Simulation summary

We ran r²SCAN+rVV10 on the band of the O-H stretch of hydrogen-bonded OH bonded to Si (one mode per cell) at the reacting site before the step O-HfCl3* + H2Se → O-HfCl2(SeH)* + HCl (earlier: HfCl4 binds at O-H and loses Cl as HCl) on α-cristobalite SiO2(101) with 4.9 single silanols per nm² (1.6 nm² cell) (remark: not checked against measurements) and found that its infrared intensity (per cell, field normal to the surface) is 110 km/mol.

We ran DD-PBE0 on HSE06 geometries on a substitutional gallium atom next to a substitutional platinum atom in elemental silicon (charge 0, spin 1/2, about Cs symmetry, nucleus: Si with 1 Pt at 2.33 Å and 3 Si at 2.35 to 2.39 Å, 2.33 Å from the atom with the most spin, mean of 2 alike) (remark: the isotropic part lacks core polarization) and found that its isotropic ²⁹Si hyperfine coupling a is -18.1 MHz and its axial ²⁹Si hyperfine coupling b (A∥ = a + 2b) is -5.94 MHz.

When bulk AlSb (F-43m) in which 3.12% of the antimony sites are occupied by tellurium (impurity density 5.4×10²⁰ cm⁻³) (non-SOC calculation, ordered array of charge-neutral dopants, undoped r2SCAN+rVV10 cell parameters) is calculated with r2SCAN (remark: not checked against measurements), the band velocity relative to the undoped band's (corrected for the array's band folding, at the Fermi surface) is 0.98, the spectral weight kept by the unfolded band (at the Fermi surface) is 92 %, the share of the band on Te (at the Fermi surface) is 4.0 % and the share of the band on the replaced atom before doping (at the Fermi surface) is 1.7 %.

We ran r²SCAN+rVV10 on (111)-oriented polar orthorhombic ZrO₂ (space group Pca2_1) between short-circuited (0001)-oriented ruthenium electrodes (6 cation planes thick, hcp Ru strained to fit the film, abrupt single-domain model, polarization counted from cubic fluorite, with 1/2 O added for each outermost cation at its top interface, polarized toward the top interface, planes counted from the interface that the polarization points away from) (remark: not checked against measurements) and found that its density of states at the Fermi level in cation plane 1 is 0.077 per eV per cation, its density of states at the Fermi level in cation plane 2 is 0.0041 per eV per cation, its density of states at the Fermi level in cation plane 3 is 0.00020 per eV per cation, its density of states at the Fermi level in cation plane 4 is 5.5e-05 per eV per cation, its density of states at the Fermi level in cation plane 5 is 0.0010 per eV per cation and its density of states at the Fermi level in cation plane 6 is 0.027 per eV per cation.

When an added F atom (bonded to 2 Ga at 2.08 to 2.13 Å with an angle of 114°; 1.4 Å into the GaN from the interface at the Ga face (0001) of GaN) at an N vacancy with added F (charge +2; 1.4 Å into the GaN from the interface at the Ga face (0001) of GaN) in a stack of SiO2 on the polar faces of GaN is calculated with r²SCAN ΔSCF on HSE06 geometries (remark: atoms' shifts narrowly missed their lab check; one small model of the interface), the core-level F 1s binding energy (from the valence band maximum of GaN, calibrated to one measured line) is 685.47 eV.

When the reaction HI* → H* + I* on Ir(111) precovered with 1.9 (Cp) per nm² (1.61 nm² surface supercell) is calculated with harmonic transition-state theory on RPBE//rev-vdW-DF2 (remark: the layer has a lower arrangement that the search missed; counts from the reactant's rearranged layer; the top may be too high, as its layer is in a higher form than the reactant's; the saddle is mainly another motion than the bond's breaking), the log10 of the backward rate constant in s⁻¹ (300 °C, per site at unit coverages) is -1.3.

We ran RPBE on r²SCAN geometries on Zr on Ru's site in amorphous Ru80P20 (mean over sites) (remark: not checked against measurements; a learned potential made the glass) and found that its substitution energy (against bulk Zr and bulk Ru) is -1.50 eV.

We ran r²SCAN ΔSCF on r²SCAN+rVV10 geometries on an F atom (bonded to C, and to Ru of the surface) of intact adsorbed CH3F on Ru(0001) with a quarter monolayer of atomic oxygen adsorbed at hcp hollows in a (2×2) arrangement (θ = 0.99 nm⁻²) (remark: its lab check passed, but had no case like this) and found that its core-level F 1s binding energy (from the Fermi level, calibrated to one measured line) is 686.54 eV.

We ran PBEsol on HSE06 geometries on an aluminum-on-hafnium substitution next to an yttrium-on-zirconium substitution in hafnium zirconate [No. 7] (polar orthorhombic phase, Hf and Zr in alternate (001) planes, charge -1, spin 1/2, about C1 symmetry, nucleus: Al with 6 O at 1.91 to 2.02 Å, part of the defect, 1.93 Å from the atom with the most spin) (remark: this charge is never the stable one) and found that its quadrupole coupling eQVzz/h of ²⁷Al is 3.34 MHz and its net spin on the atom (in its Voronoi cell) is -0.007 electrons.

We ran HISS on N substituting for O near the a-Al₂O₃/a-InGa₃Zn₂O₈ interface (0.7 Å into the amorphous Al2O3 from interface 1, at a site bonded to 3 Al, Fermi level at the VBM of amorphous InGa3Zn2O8, against N2 molecules and O2 molecules) (remark: one site in one model; includes a wider rearrangement of the stack; not converged with the cell's size; not checked against measurements) and found that its formation energy (charge +1) is 2.82 eV.

When a Ga atom (neighbours O at 1.87, 1.90, 1.92 and 2.01 Å; H at 1.78 Å; nearest metal Ga at 3.13 Å; 1.78 Å from the defect) at an O vacancy with one H 4.2 Å away (charge -1; as H on metal; the missing O was bonded to 1 In and 2 Ga; the metals nearest to the vacant site are Zn at 1.7 Å, In at 1.8 Å, In at 2.3 Å, In at 2.4 Å and Ga at 3.5 Å) in a-InGaZnO (In:Ga:Zn = 4:1:1) is calculated with r2SCAN (remark: such values missed their lab check; a learned potential made the glass; metals trap two of the electrons, and in HSE06 such forms are almost never as stable as charge +1), the quadrupole coupling C_Q of ⁷¹Ga is 9.1 MHz and the field-gradient asymmetry η is 0.53.

When a selenium-on-oxygen substitution in monoclinic zirconium oxide (charge +3, spin 1/2, on the O site with 3 Zr at a mean 2.09 Å, about C1 symmetry, nucleus: O with 3 Zr at 2.07 to 2.18 Å, 2.49 Å from the atom with the most spin) is calculated with r²SCAN on HSE06 geometries (remark: this charge is never the stable one), the quadrupole coupling eQVzz/h of ¹⁷O is -1.70 MHz and the net spin on the atom (in its Voronoi cell) is 0.136 electrons.

We ran HISS on P on Si's site with added H near the interface of nitrided SiO2 on the polar faces of 4H-SiC (nitrided SiO₂/4H-SiC interface 1 (Si face, (0001)), 3.3 Å into the 4H-SiC) (remark: one site in one model; the passivant doesn't stay bonded at the defect; its depth differs with its charge; not checked against measurements) and found that its binding energy (positive if bound) relative to a free H atom (Fermi level at the VBM of 4H-SiC) is 1.80 eV.

We ran r²SCAN on HSE06 geometries on a fluorine-on-oxygen substitution next to a nitrogen-on-oxygen substitution in zircon (ZrSiO₄) (charge +1, spin 1/2, about Cs symmetry, nucleus: O with 1 Si at 1.62 Å and 2 Zr at 2.13 to 2.28 Å, 2.85 Å from the atom with the most spin, mean of 2 alike) and found that its quadrupole coupling eQVzz/h of ¹⁷O is -2.59 MHz and its net spin on the atom (in its Voronoi cell) is 0.014 electrons.

We ran PBEsol on HSE06 geometries on a hafnium-on-aluminum substitution next to a zirconium-on-aluminum substitution in aluminium nitride (charge +1, spin 1/2, about C1 symmetry, nucleus: Hf with 4 N at 2.03 to 2.08 Å, part of the defect, 3.05 Å from the atom with the most spin) and found that its net spin on the atom (in its Voronoi cell) is 0.243 electrons.

When Y at an Nb site in a-Ni₆₀Nb₄₀ (sample mean, one value per site) is calculated with r2SCAN (remark: this method missed its lab check; a learned potential made the glass; only 1 site gave a value; sites were chosen for an easy hop of the host's atom), the activation energy of the vacancy hop relative to Nb's own (barrier difference less binding) is -0.92 eV.